- Ba₂GeTe₂F₂ (space group P4̄m2, #115), V(Ba) (q = 0), 28 atoms per supercell, pure elements as reference: SevenNet-0 (machine-learned potential) E_form 3.89 eV
- Pb₂Cd₆Se₄TeS₃ (space group Fmm2, #42): GGA-PBEsol formation energy per atom -0.46 eV per atom
- In₃GaSe₄ (space group Cm, #8): HISS+SOC theoretical direct gap Eg,dir 1.528 eV, direction-averaged hole mass mh (harmonic mean) 0.285 m₀
- Mg2VO4 (space group Fd-3m): HSE magnetic moment per atom 0.14 Bohr magnetons per atom
- (001)-oriented Sr₄Ag surface (space group I4/m, #87), t_film = 8.1 Å: r²SCAN mean NN distance 3.340 Å, distance between the top and bottom atomic planes of the slab 6.194 Å, separation of the closest pair of atoms 3.242 Å
- (110)-oriented Fe₂Co₃Pt₅ surface (space group P4/mmm, #123), t_film = 3.8 Å: r²SCAN surface energy per unit area 2.18 J/m^2
- RbCuC₂ (space group P4₂/mmc, #131), Ge(C), 1/16 substitution: B3PW91 theoretical max. energy gap near EF 2.518 eV, theoretical energy gap between occupied and unoccupied states 2.518 eV
- Fe₃Nb₃SO₁₁ (space group P1, #1), closely spaced dopants: HSE (remark: not the ground state; doubtful: it includes the strain energy of another functional's geometry) E(pair) − E(isolated defects) -1.613 eV
- AuCu₇Sn₈ (space group P3̄m1, #164), V(Cu) (q = 0) (site 4 of 4), supercell of 48 atoms: HSE density of states within about 0.4 eV of the Fermi energy 0.289 states/eV per atom
- CoTeBr (space group Cm), neutral Br vacancy, 36-atom cell, from the pure elements: r²SCAN+rVV10 E_form 2.62 eV
- Ti₃Hf₂C₂N₃ (space group C2, #5), O(C) (next to 2 Hf and 4 Ti), 1/10 substitution: r²SCAN ΔE_sub -3.34 eV
- MoNCl₃ (molybdenum(VI) nitride trichloride) (space group P1̄, #2), 2D sheet, layer count 1: HSE EA 5.79 eV
- delta-WN (space group P-6m2): rSCAN density of states within about 0.4 eV of the Fermi energy 0.523 states/eV per atom
- InBiO₂, thin film exposing the (101̄0) face, approximately 9 Å thick, indexed in the ordered unit cell, with Au on the outermost Bi sites: v2-sregTM (remark: doubtful) density of states within about 0.2 eV of the Fermi energy 0.159 states/eV per atom
- Ca₂PtAuN (space group P4/mmm, #123), P(N), 1/8 substitution: r²SCAN density of states within about 0.4 eV of the Fermi energy 0.421 states/eV per atom
- LaFeSn₃ (space group I4mm, #107), Co(Fe), 1/5 substitution: LDA (remark: doubtful: it includes the strain energy of another functional's geometry) ΔE_sub -0.44 eV
- GeSi₃ (space group P3m1, #156), Sn(Si) (site 3 of 6), 1/24 substitution: MS0 (remark: doubtful: it includes the strain energy of another functional's geometry) ΔE_sub 0.76 eV
- In₆GaBi (space group P4/mmm, #123): r²SCAN density of states within about 0.4 eV of the Fermi energy 0.442 states/eV per atom
- (112̄0)-oriented Co₂Pd₂Ni surface (space group R3m, #160), t_film = 6.5 Å: r²SCAN density of states within about 0.2 eV of the Fermi energy 0.952 states/eV per atom, near-EF spin polarization -69.99 %, maximum site-projected spin moment 2.106 Bohr magnetons
- (010)-oriented Ir₂Rh₃ surface (space group P2₁/m, #11), t_film = 3.8 Å: HISS+SOC (remark: doubtful: it includes the strain energy of another functional's geometry) surface energy per unit area 2.98 J/m^2
- Mg₂Sc₃Hf (space group P4/mmm, #123): M11-L density of states within about 0.4 eV of the Fermi energy 0.751 states/eV per atom
- ZrV2O7 (space group Pa-3), Br substituting for O (next to 1 V), 1 in 28: HSE ΔE_sub 2.41 eV
- Si2SSe3 (space group Cm), As substituting for Se (site 3 of 3), 1 in 18: HSE06+D3 theoretical max. energy gap near EF 1.685 eV, theoretical energy gap between occupied and unoccupied states 1.685 eV, total spin moment per cell 1 Bohr magnetons, maximum site-projected spin moment 0.376 Bohr magnetons
- Nb₃Mo₃SnGe (space group R3, #146): HSEsol density of states within about 0.4 eV of the Fermi energy 0.330 states/eV per atom
- Cd₃ZnS₂Se₂ (space group Amm2, #38), V(Se) (q = 0), 32 atoms per supercell, pure elements as reference: GGA-PBEsol E_form 1.94 eV
- (100)-oriented InAlO₃ surface (space group Pnma, #62), t_film = 10.5 Å: HISS+SOC EA 4.02 eV
- Ga₄SnSb₂Se (space group I4̄2m, #121), Bi(Sb), 1/10 substitution: PBEsol+D3(BJ) (remark: doubtful: it includes the strain energy of another functional's geometry) ΔE_sub 0.42 eV
- Na4CdAs2 (space group R-3m), neutral Na vacancy (10-fold site), 28-atom cell, from the pure elements: WC (remark: doubtful: it includes the strain energy of another functional's geometry) E_form 1.85 eV
- Sc₅Ga₂Te (space group Fmmm, #69): AM05 density of states within about 0.4 eV of the Fermi energy 1.230 states/eV per atom
- Sc4Au3Sn (space group C2/m): r²SCAN average volume per atom 20.4 Å³/atom
- CaZrMn₄Si₄ (space group P4/mmm, #123), Al(Si) (site 2 of 2), 1/16 substitution: r²SCAN density of states within about 0.4 eV of the Fermi energy 0.489 states/eV per atom, total spin moment per cell 37.46 Bohr magnetons, maximum site-projected spin moment 2.666 Bohr magnetons
- SrTa₂O₆ (strontium metatantalate) (space group P3̄1m, #162), (112̄0) face, t_film = 10.6 Å: r²SCAN surface energy per unit area 1.01 J/m^2